* InN<sub>3</sub>Sc<sub>2</sub> (Immm, #71), (010) plane strained biaxially by +1.6%, remaining dimensions unchanged: HSE06 calculated smallest valence-to-conduction band gap at the same k-point 2.821 eV
* BeSe<sub>6</sub>Zn<sub>5</sub> (P3m1, #156): LDA calculated smallest valence-to-conduction band gap at the same k-point 1.328 eV
* Al6P5As (P-4m2): HSE06 calculated smallest valence-to-conduction band gap at the same k-point 2.210 eV
* MgCdO2 (R3m): r²SCAN+D3(BJ) calculated smallest valence-to-conduction band gap at the same k-point 1.224 eV